First-principles data

Task: estimate the TM result for Hf3Ni2Ge3 [Cmcm].
Answer: average DOS within approximately ±0.4 eV of the Fermi level 0.537 states/eV per atom